| formula | symmetry | case | theory | remark | result |
|---|---|---|---|---|---|
| amorphous In-Ga-Zn-O (In:Ga:Zn = 5:1:6) | - | Zn atom (bonded to 4 O; 2.80 Å from the defect) at interstitial H (charge -1; as a hydroxyl; nearest metals Zn at 2.6 Å, In at 2.7 Å, Ga at 2.8 Å, Zn at 2.8 Å and In at 2.8 Å) | LAK on r2SCAN geometries | such values missed their lab check; a learned potential made the glass; it may ionize in a larger cell; metals trap two of the electrons, and in HSE06 such forms are almost never as stable as charge +1 | ⁶⁷Zn C_Q 45.7 MHz |
| sapphire (Al2O3) | - | O_i–O_i pair, charge +2, C1 symmetry, local vibrational mode: the highest of 2, mainly a stretch of O-O | RPBE at r2SCAN's lattice | its lab check passed, but had no case like this | harm. freq. 1079 1/cm |
| polar orthorhombic (Pca21) HfO2 with Sr on 6.25% of the cation sites and compensating vacancies on 3.12% of the O sites | - | (111) film at -2% biaxial strain, one quasi-random Hf30Sr2O62 cell, lowest unconstrained path found for polarization reversal in 32 formula units | DFT-PBEsol | not checked against measurements; the path passes a structure below both polar states | polarization switching barrier 20.9 meV per formula unit |
| splitting of RhCl(PF3)2* into RhCl(PF3)* and PF3* on the (111) face of rhodium with preadsorbed boron at 23.5 × 10¹⁴ cm⁻² | - | surface cell area 1.57 nm² | harmonic transition-state theory on rev-vdW-DF2 | this method missed its lab check on clean surfaces' barriers; the surface itself rearranges; a bond is so stretched that an adsorbate may be little more than its pieces; the layer rearranges into a higher form than its reference, and a lower one may exist; it may split as it lands; the layer has a lower arrangement that the search missed; the barrier may be far too high, as the path may not begin at the reactant's lowest pose; the search may have missed a lower arrangement of the layer; may be too fast, as any rise to the separated fragments isn't counted | log10 of the forward rate constant in s⁻¹ at 200 °C 2.8; log10 of the forward rate constant in s⁻¹ at 300 °C 4.7; log10 of the forward rate constant in s⁻¹ at 400 °C 6.1 |
| a-MgSiO3 | - | reaction Si-O + HCl → Si-Cl + H-O of one molecule with one Si-O bond, 3-bond average, typical sites | r2SCAN+rVV10 | this method missed its lab check on reaction energies; a learned potential made the glass; the search is unsure in glasses with a metal; many such bonds gave no path | energy of reaction from the separated gas molecule and glass, negative when energetically favored 1.13 eV |
| dissociation of adsorbed Si3H8 into adsorbed SiH3SiHSiH3 and H on PF3-precovered Ni/Si-terminated NiSi(111) (2.6 PF3/nm²) | - | surface cell area 1.16 nm² | RPBE//rev-vdW-DF2 | not checked against measurements; an adsorbed state may be short-lived | surface reaction energy ΔE, each adsorbate in its own cell -1.02 eV |
| α-quartz GeO2 | P3_121 | V_O–Hf_Ge pair, charge +1, spin 1/2, about C1 symmetry, nucleus: Hf with 5 O at 1.88 to 2.40 Å, part of the defect, 4.49 Å from the atom with the most spin | PBEsol on HSE06 geometries | this charge is never the stable one | spin-up minus spin-down electron count in the atom's Voronoi cell 0.000 electrons |
| lone Sb adatom at a square-microfaceted A step on Os(0001) | - | - | r2SCAN+rVV10 | not checked against measurements | adatom adsorption energy at the lower step edge, referenced to the isolated atom (negative if bound) -5.862 eV |
| the first transition state in the aqueous oxidation of the Si-Si bond of SiF3-SiH2SiH3 (a cluster model of silicon) by peracetic acid | - | 3 further explicit waters, etchant at 1 mol/L, multistep oxidation; at this point: Si-O forms and H transfer | B3LYP-D4/C-PCM | - | Si–Si_LG distance (LG: leaving group) 2.334 Å; magnitude of the imaginary vibrational frequency 215 1/cm; forming Si–O bond distance 2.099 Å; entering group–reaction centre–leaving group angle 89 ° |
| SiHCl3* → SiCl3* + H* on Co/Si-terminated CoSi(100) with 3.2 Me-amd per nm² | - | 1.56 nm² cell, Me-amd: N,N'-dimethylacetamidinate | RPBE//rev-vdW-DF2 | the layer has a lower arrangement that the search missed; a lower path may have been missed; the saddle is mainly another motion than the bond's breaking | intrinsic activation energy of the surface step, from the adsorbed reactant 2.09 eV; transition-state energy relative to the gas-phase reactant 2.14 eV |
| an O vacancy with added 2 H near the interface of amorphous HfO2 on amorphous SiO2 (model 2) | - | 0.3 Å into the amorphous HfO2 from interface 1 | hybrid DFT (HSE06) | one site in one model; not checked against measurements | passivation energy gain relative to 2 free H atoms (positive = bound), for charge +1 both with and without the added atoms 4.33 eV; passivation energy gain relative to 2 free H atoms (positive = bound), for charge 0 both with and without the added atoms 5.18 eV; binding energy of 2 H relative to free atoms (positive = bound), with the Fermi level at the conduction band minimum of amorphous HfO2 5.18 eV |
| gas-phase abstraction by OH from Co(acetylacetonate)2, giving Co(CH3C(O)CHC(CH2)O)(acetylacetonate) + H2O | - | acac: acetylacetonate | PW6B95-D3(BJ)//ωB97X-D3(BJ) | the same calculation in ωB97M-V missed its lab check on transition metals' reaction enthalpies | molar reaction enthalpy Δ_rH at T = 298 K -100.7 kJ/mol |
| one F atom on free-standing monolayer h-BN with a 21.8° tilt grain boundary of pentagons and heptagons containing B–B bonds | - | relaxed defect asymmetric between its two sides, one designated the upper | transition-state theory on HSE06-D3(BJ) on r2SCAN+rVV10 geometries | not checked against measurements; bonds of the sheet break open; rough, by a factor of ten or more; no tunnelling | log10 of the escape rate through the sheet in s⁻¹ from where it lands coming from above, T = 25 °C -45.4; log10 of the escape rate through the sheet in s⁻¹ from where it lands coming from above, T = 400 °C -13.2 |
| N-doped Pca2₁ ZrO2 with N substituting on 3.12% of the anion sublattice and compensating O vacancies on 1.56% of O sites | - | (001)-oriented film under +2% in-plane biaxial strain, Zr32O61N2 cell, homogeneous switching through the tetragonal structure | r2SCAN+rVV10 | the tetragonal structure is distorted | mean anion displacement relative to the cations 0.490 Å; effective charge per anion over the polarization reversal path -1.89 e |
| one niobium atom adsorbed on the bare (001) face of β-phase Mo2N | - | adsorption only, no surface reaction | r2SCAN+rVV10 | this method missed its lab check; the slab's magnetism may be an artefact | energy required to remove the adatom from the surface to vacuum as a free atom 5.09 eV |
| a-GaZnO (Ga:Zn = 1:1) | - | O atom (bonded to 2 Ga and 1 Zn; 3.02 Å from the defect) at an O vacancy holding two H (charge +2; as one H on metal and a hydroxyl; the missing O was bonded to 2 Ga and 1 Zn; nearest metals Ga at 1.8 Å, Zn at 2.2 Å, Ga at 2.9 Å, Zn at 3.1 Å and Ga at 3.2 Å) | LAK on r2SCAN geometries | such values missed their lab check; a learned potential made the glass | ¹⁷O C_Q 5.61 MHz |